Computed values

Calculations on TlAg2PbF8 in P2/m with r²SCAN yield a computed energy gap for the semiconducting spin direction of 2.03 eV.
With r2SCAN+U, we obtain for Li4FeO(PO4)2 in C2/m a computed energy gap for the semiconducting spin direction of 2.03 eV.